Relaxed structures from a DFT study of atomic H adsorbed on Ru(10-15) precovered with 11.8 B per nm²

They can include metastable forms and reference structures, such as a clean host or a free molecule. Learned potentials proposed many of the starting structures, and made any amorphous part.

A slab (B16HRu80), relaxed in rev-vdW-DF2 with the first 40 atoms held:
97
Lattice="12.5651 0 0 -1.1695 10.7792 0 0 0 22.5" pbc="T T F"
Ru 6.883 0.747 6
Ru 6.591 3.442 6
Ru 6.299 6.136 6
Ru 6.006 8.831 6
Ru 0.308 0.034 6.134
Ru 0.016 2.728 6.134
Ru -0.276 5.423 6.134
Ru -0.569 8.118 6.134
Ru 4.544 1.856 6.804
Ru 4.252 4.551 6.804
Ru 3.96 7.246 6.804
Ru 3.667 9.941 6.804
Ru 10.535 1.143 6.937
Ru 10.242 3.838 6.937
Ru 9.95 6.533 6.937
Ru 9.657 9.227 6.937
Ru 2.498 0.271 7.607
Ru 2.205 2.966 7.607
Ru 1.913 5.661 7.607
Ru 1.621 8.355 7.607
Ru 8.196 2.252 7.741
Ru 7.903 4.947 7.741
Ru 7.611 7.642 7.741
Ru 7.318 10.337 7.741
Ru 0.159 1.381 8.411
Ru -0.134 4.075 8.411
Ru -0.426 6.77 8.411
Ru -0.718 9.465 8.411
Ru 6.149 0.667 8.544
Ru 5.857 3.362 8.544
Ru 5.564 6.057 8.544
Ru 5.272 8.752 8.544
Ru 10.385 2.49 9.214
Ru 10.092 5.185 9.214
Ru 9.8 7.88 9.214
Ru 9.508 10.574 9.214
Ru 3.81 1.777 9.348
Ru 3.518 4.471 9.348
Ru 3.225 7.166 9.348
Ru 2.933 9.861 9.348
Ru 8.279 0.906 10.02
Ru 8.012 3.593 9.991
Ru 7.712 6.304 10.018
Ru 7.43 8.994 9.99
Ru 1.776 0.173 10.145
Ru 1.455 2.893 10.147
Ru 1.164 5.575 10.138
Ru 0.848 8.276 10.132
Ru 5.978 1.989 10.84
Ru 5.139 10.139 10.804
Ru 5.715 4.729 10.905
Ru 11.358 6.695 10.941
Ru 5.402 7.391 10.888
Ru 12.002 1.308 10.973
Ru 11.69 4 10.976
Ru 11.116 9.38 10.986
Ru 3.927 0.411 11.608
Ru 3.6 3.105 11.617
Ru 9.361 5.122 11.604
Ru 3.331 5.79 11.564
Ru 9.081 7.816 11.602
Ru 3.009 8.458 11.579
Ru 9.645 2.403 11.685
Ru 8.758 10.514 11.674
Ru 0.895 6.888 12.443
Ru 1.587 1.536 12.503
Ru 1.251 4.274 12.49
Ru 7.456 3.608 12.639
B 4.793 8.989 12.584
Ru 0.717 9.51 12.579
Ru 7.633 0.854 12.709
Ru 6.886 8.911 12.698
Ru 7.332 6.267 12.871
B 5.303 3.541 12.959
B 5.456 5.292 13.066
B 10.282 1.125 13.248
Ru 11.765 2.653 13.202
Ru 11.328 5.323 13.24
Ru 10.853 10.721 13.228
Ru 11.019 8.013 13.288
B 9.843 3.63 13.38
B 9.204 9.356 13.383
B 6.219 2.187 13.515
Ru 4.441 7.156 13.533
B 2.843 0.231 13.563
B 9.486 6.491 13.567
B 2.297 7.972 13.619
B 8.839 4.917 13.747
B 2.462 6.228 13.66
B 2.266 2.996 13.781
B 8.509 7.885 13.767
B 5.526 10.045 13.78
Ru 4.138 1.813 13.9
Ru 3.623 4.529 13.922
Ru 3.343 9.82 13.93
H -0.462 9.408 13.971
B 5.93 0.68 14.122

A slab (B16HRu80), relaxed in rev-vdW-DF2 with the first 40 atoms held:
97
Lattice="12.5651 0 0 -1.1695 10.7792 0 0 0 22.5" pbc="T T F"
Ru 6.883 0.747 6
Ru 6.591 3.442 6
Ru 6.299 6.136 6
Ru 6.006 8.831 6
Ru 0.308 0.034 6.134
Ru 0.016 2.728 6.134
Ru -0.276 5.423 6.134
Ru -0.569 8.118 6.134
Ru 4.544 1.856 6.804
Ru 4.252 4.551 6.804
Ru 3.96 7.246 6.804
Ru 3.667 9.941 6.804
Ru 10.535 1.143 6.937
Ru 10.242 3.838 6.937
Ru 9.95 6.533 6.937
Ru 9.657 9.227 6.937
Ru 2.498 0.271 7.607
Ru 2.205 2.966 7.607
Ru 1.913 5.661 7.607
Ru 1.621 8.355 7.607
Ru 8.196 2.252 7.741
Ru 7.903 4.947 7.741
Ru 7.611 7.642 7.741
Ru 7.318 10.337 7.741
Ru 0.159 1.381 8.411
Ru -0.134 4.075 8.411
Ru -0.426 6.77 8.411
Ru -0.718 9.465 8.411
Ru 6.149 0.667 8.544
Ru 5.857 3.362 8.544
Ru 5.564 6.057 8.544
Ru 5.272 8.752 8.544
Ru 10.385 2.49 9.214
Ru 10.092 5.185 9.214
Ru 9.8 7.88 9.214
Ru 9.508 10.574 9.214
Ru 3.81 1.777 9.348
Ru 3.518 4.471 9.348
Ru 3.225 7.166 9.348
Ru 2.933 9.861 9.348
Ru 8.281 0.905 10.024
Ru 8.021 3.587 10
Ru 7.711 6.306 10.02
Ru 7.439 8.999 9.999
Ru 1.777 0.175 10.15
Ru 1.453 2.894 10.143
Ru 1.164 5.576 10.139
Ru 0.848 8.274 10.131
Ru 5.983 1.984 10.847
Ru 5.138 10.146 10.807
Ru 5.713 4.728 10.908
Ru 11.36 6.695 10.944
Ru 5.401 7.389 10.894
Ru 11.999 1.307 10.963
Ru 11.688 3.999 10.98
Ru 11.113 9.385 10.991
Ru 3.926 0.411 11.61
Ru 3.599 3.104 11.615
Ru 9.358 5.125 11.603
Ru 3.336 5.793 11.564
Ru 9.085 7.817 11.613
Ru 3.008 8.458 11.575
Ru 9.652 2.389 11.697
Ru 8.765 10.525 11.689
Ru 1.571 1.53 12.512
Ru 1.245 4.281 12.503
Ru 0.883 6.908 12.451
Ru 0.693 9.517 12.522
Ru 7.46 3.604 12.638
B 4.792 8.976 12.577
Ru 7.637 0.85 12.731
Ru 6.892 8.918 12.708
Ru 7.333 6.264 12.876
B 5.3 3.55 12.957
B 5.45 5.303 13.066
Ru 11.767 2.631 13.167
Ru 11.323 5.326 13.243
Ru 11.057 8.021 13.247
Ru 10.868 10.736 13.171
B 9.839 3.631 13.355
B 9.219 9.358 13.368
B 10.1 1.092 13.471
B 6.194 2.178 13.488
Ru 4.421 7.159 13.543
B 2.792 0.214 13.585
B 2.447 6.213 13.65
B 9.489 6.502 13.578
B 2.284 7.963 13.631
B 8.846 4.922 13.747
B 2.26 3 13.774
B 8.512 7.892 13.771
B 5.5 10.03 13.779
Ru 4.117 1.8 13.894
Ru 3.624 4.524 13.925
Ru 3.315 9.813 13.925
B 5.9 0.671 14.105
H 9.473 1.04 14.516

A slab (B16HRu80), relaxed in rev-vdW-DF2 with the first 40 atoms held:
97
Lattice="12.5651 0 0 -1.1695 10.7792 0 0 0 22.5" pbc="T T F"
Ru 6.883 0.747 6
Ru 6.591 3.442 6
Ru 6.299 6.136 6
Ru 6.006 8.831 6
Ru 0.308 0.034 6.134
Ru 0.016 2.728 6.134
Ru -0.276 5.423 6.134
Ru -0.569 8.118 6.134
Ru 4.544 1.856 6.804
Ru 4.252 4.551 6.804
Ru 3.96 7.246 6.804
Ru 3.667 9.941 6.804
Ru 10.535 1.143 6.937
Ru 10.242 3.838 6.937
Ru 9.95 6.533 6.937
Ru 9.657 9.227 6.937
Ru 2.498 0.271 7.607
Ru 2.205 2.966 7.607
Ru 1.913 5.661 7.607
Ru 1.621 8.355 7.607
Ru 8.196 2.252 7.741
Ru 7.903 4.947 7.741
Ru 7.611 7.642 7.741
Ru 7.318 10.337 7.741
Ru 0.159 1.381 8.411
Ru -0.134 4.075 8.411
Ru -0.426 6.77 8.411
Ru -0.718 9.465 8.411
Ru 6.149 0.667 8.544
Ru 5.857 3.362 8.544
Ru 5.564 6.057 8.544
Ru 5.272 8.752 8.544
Ru 10.385 2.49 9.214
Ru 10.092 5.185 9.214
Ru 9.8 7.88 9.214
Ru 9.508 10.574 9.214
Ru 3.81 1.777 9.348
Ru 3.518 4.471 9.348
Ru 3.225 7.166 9.348
Ru 2.933 9.861 9.348
Ru 8.279 0.906 10.019
Ru 8.013 3.591 9.992
Ru 7.71 6.306 10.016
Ru 7.432 8.993 9.992
Ru 1.454 2.891 10.145
Ru 1.164 5.581 10.136
Ru 0.85 8.268 10.126
Ru 1.776 0.177 10.153
Ru 5.981 1.99 10.838
Ru 5.137 10.141 10.8
Ru 5.713 4.729 10.905
Ru 11.36 6.694 10.94
Ru 5.403 7.392 10.887
Ru 11.999 1.308 10.969
Ru 11.689 4.004 10.979
Ru 11.116 9.38 10.99
Ru 3.922 0.411 11.609
Ru 3.596 3.102 11.616
Ru 9.355 5.125 11.598
Ru 3.331 5.791 11.567
Ru 9.083 7.816 11.606
Ru 3.009 8.456 11.579
Ru 9.644 2.401 11.689
Ru 8.761 10.514 11.679
Ru 1.58 1.531 12.516
Ru 1.264 4.26 12.476
Ru 0.909 6.907 12.499
Ru 0.705 9.531 12.498
Ru 7.454 3.606 12.642
B 4.789 8.999 12.579
Ru 7.618 0.851 12.703
Ru 6.885 8.916 12.701
B 5.301 3.535 12.948
Ru 7.327 6.27 12.874
B 5.468 5.283 13.076
B 10.334 1.119 13.24
Ru 11.771 2.663 13.204
Ru 10.884 10.708 13.206
Ru 11.288 5.306 13.287
Ru 11.019 8.036 13.29
B 9.826 3.623 13.384
B 9.206 9.364 13.392
B 6.207 2.182 13.51
Ru 4.463 7.161 13.534
B 2.795 0.213 13.591
B 9.475 6.501 13.557
B 2.34 7.972 13.632
B 8.833 4.92 13.743
B 2.505 6.223 13.657
B 2.26 2.996 13.792
B 8.503 7.894 13.768
B 5.515 10.044 13.784
Ru 4.122 1.798 13.894
Ru 3.631 4.52 13.919
H -0.26 6.784 13.926
Ru 3.323 9.821 13.93
B 5.919 0.679 14.127

A slab (B16HRu80), relaxed in rev-vdW-DF2 with the first 40 atoms held:
97
Lattice="12.5651 0 0 -1.1695 10.7792 0 0 0 22.5" pbc="T T F"
Ru 6.883 0.747 6
Ru 6.591 3.442 6
Ru 6.299 6.136 6
Ru 6.006 8.831 6
Ru 0.308 0.034 6.134
Ru 0.016 2.728 6.134
Ru -0.276 5.423 6.134
Ru -0.569 8.118 6.134
Ru 4.544 1.856 6.804
Ru 4.252 4.551 6.804
Ru 3.96 7.246 6.804
Ru 3.667 9.941 6.804
Ru 10.535 1.143 6.937
Ru 10.242 3.838 6.937
Ru 9.95 6.533 6.937
Ru 9.657 9.227 6.937
Ru 2.498 0.271 7.607
Ru 2.205 2.966 7.607
Ru 1.913 5.661 7.607
Ru 1.621 8.355 7.607
Ru 8.196 2.252 7.741
Ru 7.903 4.947 7.741
Ru 7.611 7.642 7.741
Ru 7.318 10.337 7.741
Ru 0.159 1.381 8.411
Ru -0.134 4.075 8.411
Ru -0.426 6.77 8.411
Ru -0.718 9.465 8.411
Ru 6.149 0.667 8.544
Ru 5.857 3.362 8.544
Ru 5.564 6.057 8.544
Ru 5.272 8.752 8.544
Ru 10.385 2.49 9.214
Ru 10.092 5.185 9.214
Ru 9.8 7.88 9.214
Ru 9.508 10.574 9.214
Ru 3.81 1.777 9.348
Ru 3.518 4.471 9.348
Ru 3.225 7.166 9.348
Ru 2.933 9.861 9.348
Ru 8.278 0.907 10.02
Ru 8.015 3.589 9.992
Ru 7.71 6.307 10.024
Ru 7.433 8.998 9.993
Ru 1.449 2.896 10.138
Ru 1.164 5.576 10.129
Ru 0.847 8.274 10.125
Ru 1.775 0.18 10.155
Ru 5.98 1.999 10.844
Ru 5.132 10.133 10.811
Ru 5.716 4.718 10.882
Ru 11.35 6.695 10.935
Ru 5.413 7.405 10.913
Ru 12.002 1.31 10.973
Ru 11.703 4.003 10.983
Ru 11.114 9.385 10.986
Ru 3.925 0.41 11.618
Ru 3.599 3.099 11.616
Ru 9.357 5.121 11.605
Ru 3.351 5.8 11.553
Ru 9.081 7.818 11.611
Ru 3.013 8.48 11.579
Ru 9.646 2.404 11.694
Ru 8.76 10.518 11.686
Ru 0.864 6.92 12.43
Ru 1.584 1.536 12.51
Ru 1.261 4.296 12.507
Ru 0.705 9.526 12.506
Ru 7.46 3.604 12.645
B 4.809 8.946 12.608
Ru 7.614 0.855 12.705
Ru 6.91 8.933 12.708
B 5.297 3.543 12.914
B 5.387 5.336 12.935
Ru 7.331 6.265 12.856
B 10.34 1.126 13.244
Ru 11.776 2.668 13.209
Ru 11.325 5.33 13.241
Ru 11.053 8.023 13.245
Ru 10.89 10.711 13.208
B 9.838 3.633 13.382
B 9.222 9.362 13.39
B 6.197 2.193 13.514
B 2.412 6.157 13.547
B 2.784 0.221 13.599
B 9.49 6.502 13.567
Ru 4.361 7.126 13.591
B 2.268 7.953 13.615
B 2.302 3.025 13.745
B 8.837 4.925 13.747
B 8.509 7.891 13.763
B 5.501 10.042 13.767
Ru 4.113 1.809 13.902
Ru 3.305 9.821 13.926
Ru 3.689 4.551 14.003
B 5.903 0.676 14.106
H 4.282 6.072 15.022

A slab (B16HRu80), relaxed in rev-vdW-DF2 with the first 40 atoms held:
97
Lattice="12.5651 0 0 -1.1695 10.7792 0 0 0 22.5" pbc="T T F"
Ru 6.883 0.747 6
Ru 6.591 3.442 6
Ru 6.299 6.136 6
Ru 6.006 8.831 6
Ru 0.308 0.034 6.134
Ru 0.016 2.728 6.134
Ru -0.276 5.423 6.134
Ru -0.569 8.118 6.134
Ru 4.544 1.856 6.804
Ru 4.252 4.551 6.804
Ru 3.96 7.246 6.804
Ru 3.667 9.941 6.804
Ru 10.535 1.143 6.937
Ru 10.242 3.838 6.937
Ru 9.95 6.533 6.937
Ru 9.657 9.227 6.937
Ru 2.498 0.271 7.607
Ru 2.205 2.966 7.607
Ru 1.913 5.661 7.607
Ru 1.621 8.355 7.607
Ru 8.196 2.252 7.741
Ru 7.903 4.947 7.741
Ru 7.611 7.642 7.741
Ru 7.318 10.337 7.741
Ru 0.159 1.381 8.411
Ru -0.134 4.075 8.411
Ru -0.426 6.77 8.411
Ru -0.718 9.465 8.411
Ru 6.149 0.667 8.544
Ru 5.857 3.362 8.544
Ru 5.564 6.057 8.544
Ru 5.272 8.752 8.544
Ru 10.385 2.49 9.214
Ru 10.092 5.185 9.214
Ru 9.8 7.88 9.214
Ru 9.508 10.574 9.214
Ru 3.81 1.777 9.348
Ru 3.518 4.471 9.348
Ru 3.225 7.166 9.348
Ru 2.933 9.861 9.348
Ru 8.281 0.906 10.02
Ru 8.01 3.59 9.992
Ru 7.711 6.306 10.02
Ru 7.432 8.992 9.994
Ru 1.777 0.173 10.147
Ru 1.455 2.886 10.142
Ru 1.164 5.582 10.133
Ru 0.85 8.271 10.125
Ru 5.98 1.989 10.836
Ru 5.137 10.142 10.801
Ru 5.711 4.729 10.896
Ru 11.368 6.696 10.949
Ru 5.409 7.392 10.896
Ru 12.002 1.304 10.971
Ru 11.686 3.997 10.974
Ru 11.121 9.38 10.99
Ru 3.928 0.408 11.608
Ru 3.588 3.11 11.614
Ru 9.357 5.119 11.605
Ru 3.311 5.786 11.573
Ru 9.087 7.815 11.613
Ru 3.01 8.46 11.581
Ru 9.643 2.401 11.691
Ru 8.762 10.513 11.684
Ru 1.258 4.252 12.43
Ru 1.587 1.528 12.514
Ru 0.9 6.876 12.467
Ru 0.704 9.504 12.522
Ru 7.449 3.61 12.634
B 4.798 8.995 12.581
Ru 7.617 0.856 12.702
Ru 6.893 8.921 12.703
Ru 7.324 6.269 12.871
B 5.294 3.547 12.981
B 5.434 5.302 13.041
B 10.338 1.12 13.239
Ru 11.772 2.661 13.204
Ru 11.327 5.327 13.238
Ru 11.062 8.021 13.244
Ru 10.892 10.707 13.208
B 9.84 3.633 13.381
B 9.225 9.354 13.389
B 6.202 2.191 13.515
Ru 4.447 7.165 13.516
B 2.798 0.206 13.582
B 9.489 6.496 13.556
B 2.279 7.992 13.62
B 8.834 4.92 13.743
B 2.264 2.997 13.78
B 2.444 6.286 13.823
B 8.513 7.888 13.768
B 5.518 10.048 13.78
Ru 4.114 1.808 13.894
Ru 3.602 4.555 13.937
Ru 3.327 9.831 13.926
B 5.914 0.682 14.115
H 2.477 5.528 14.935
